| Formula | Space group | System | Theory | Remark | Result |
|---|---|---|---|---|---|
| Cu$_{12}$MoCr$_{2}$ | #87 | - | PBEsol+SOC | - | density of states within about 0.4 eV of the Fermi level 0.588 states/eV per atom; largest spin moment on one atom 3.075 μB; largest orbital moment on one atom, in size 0.032 μB |
| CdCoFe$_{14}$ | #65 | +2.4% (001) biaxial strain | DFT (PBEsol) | - | density of states within about 0.4 eV of the Fermi level 0.919 states/eV per atom; spin polarisation near the Fermi level 1.68 %; largest spin moment on one atom 2.435 μB; mean in-plane stress, positive in tension 6.583 GPa |
| Ti3TaC3 | Cmcm | -1.6% biaxial strain in the (010) plane | HSE06 hybrid DFT | - | density of states within about 0.4 eV of the Fermi level 0.262 states/eV per atom; energy relative to the unstrained cell 10.12 meV/atom; mean in-plane stress, positive in tension -9.205 GPa |
| Sn$_{6}$Cu$_{3}$Ag$_{2}$Pd | #156 | -1% [0001] uniaxial strain | vdW-DF-cx | - | density of states within about 0.4 eV of the Fermi level 0.367 states/eV per atom |
| TaMo4Se10 | P1 | - | DFT (PBEsol) | - | density of states within about 0.4 eV of the Fermi level 0.355 states/eV per atom |
| Ag$_{2}$Ir$_{2}$Ca$_{3}$SrN$_{2}$ | #51 | - | DFT (PBEsol) | - | density of states within about 0.4 eV of the Fermi level 0.381 states/eV per atom; shear modulus (Hill average) 44.74 GPa; Young's modulus (Hill average) 114.2 GPa; highest zone-centre vibration of the computed cell 923.5 cm⁻¹; energy relative to the Fmmm order -5.575 meV/atom; Poisson's ratio (Hill average) 0.276 |
| Ga$_{2}$Cu$_{2}$S$_{5}$ | #194 | - | mBEEF | - | density of states within about 0.4 eV of the Fermi level 0.460 states/eV per atom |
| Bi$_{4}$Rh$_{3}$CoP$_{4}$ | #1 | - | r2SCAN meta-GGA | doubtful: the average over energy may be far from the value at the Fermi level itself, and can even change the other way | density of states within about 0.4 eV of the Fermi level 0.222 states/eV per atom |
| Mn2FeAl3 | P4/mmm | - | DFT (PBEsol) | - | density of states within about 0.4 eV of the Fermi level 0.875 states/eV per atom; largest spin moment on one atom 2.067 μB |
| GaHf$_{4}$O$_{8}$ | #216 | -1.5% (001) biaxial strain, out-of-plane dimension fixed | DFT (PBEsol) | - | density of states within about 0.4 eV of the Fermi level 0.217 states/eV per atom; energy relative to the unstrained cell 5.213 meV/atom; mean in-plane stress, positive in tension -3.851 GPa |
| Sn$_{2}$AuPd$_{3}$Sb$_{6}$ | #148 | - | AM05 | - | density of states within about 0.4 eV of the Fermi level 0.465 states/eV per atom |
| In$_{3}$NAs$_{2}$ | #156 | at 1 GPa | r2SCAN meta-GGA | - | density of states within about 0.4 eV of the Fermi level 0.104 states/eV per atom |